[DD-RSH-CAM] zinc-blende AlP, rhodium dopant on an aluminum site (Rh_Al): minimum Rh–P interatomic distance in charge state +2 = 2.27 Å, off-centre displacement of the Rh atom at charge +2 = 0.07 Å, minimum Rh–P interatomic distance in charge state +1 = 2.29 Å, off-centre displacement of the Rh atom at charge +1 = 0.04 Å, minimum Rh–P interatomic distance in charge state 0 = 2.29 Å, off-centre displacement of the Rh atom at charge 0 = 0.25 Å